HfNbCGa in P6₃mc, in the HfNbCSn lattice by r2SCAN meta-GGA => bulk resistivity at room temperature 35.4 micro-ohm cm
ZnPd₃ in P6̄m2 by DFT (PBEsol) => bulk resistivity at room temperature 5.8 micro-ohm cm
Ta₃Ti in P4/mmm by DFT (PBEsol) => bulk resistivity at room temperature 31.7 micro-ohm cm
rutile iridium(IV) oxide by DFT (PBEsol) => bulk resistivity at room temperature 7.9 micro-ohm cm [lab value: resistivity 49 μΩ cm (rutile, 300 K)]